DFT results

- rhombohedral Na1 Pt2 Se3 in R-3m: r2SCAN+rVV10 formation energy per atom -0.63 eV/atom
- orthorhombic Cu4 H4 Mg1 Ni1 in Cmmm: r2SCAN meta-GGA formation energy per atom 0.09 eV/atom